{"compound": "tetragonal AlCu2Y3 (110) surface", "space_group": "P4/mmm, #123", "system": "9.7 Å film", "method": "PBEsol", "E_surf [J/m²]": 1.2}
{"compound": "orthorhombic PdIrSi2 (010) surface", "space_group": "Pmc2_1, #26", "system": "18.2 Å film", "method": "HSE06", "remark": "doubtful: it includes the strain energy of another functional's geometry", "E_surf [J/m²]": 1.9}
{"compound": "orthorhombic Mg2SrO3 (010) surface", "space_group": "Immm, #71", "system": "8.3 Å film", "method": "HISS+SOC", "remark": "doubtful: it includes the strain energy of another functional's geometry", "E_surf [J/m²]": 1.1}
{"compound": "Fr2MoOCl5", "space_group": "I4mm", "system": "(100) surface, 14.5 Å film", "method": "BEEF-vdW", "remark": "doubtful: it includes the strain energy of another functional's geometry", "E_surf [J/m²]": 0.2}
{"compound": "tetragonal CoBaSi (100) surface", "space_group": "P4/nmm, #129", "system": "9.7 Å film", "method": "PBEsol", "E_surf [J/m²]": 1.0}
{"compound": "orthorhombic GaZnSr (100) surface", "space_group": "Imm2, #44", "system": "9.2 Å film", "method": "HISS", "remark": "doubtful: it includes the strain energy of another functional's geometry", "E_surf [J/m²]": 0.9}
{"compound": "rhombohedral PtIrBa6 (11-20) surface", "space_group": "R-3, #148", "system": "11.4 Å film", "method": "HSE06", "remark": "doubtful: it includes the strain energy of another functional's geometry", "E_surf [J/m²]": 0.4}
{"compound": "orthorhombic CuLa3 (100) surface", "space_group": "Imm2, #44", "system": "5.4 Å film", "method": "r2SCAN", "E_surf [J/m²]": 0.9}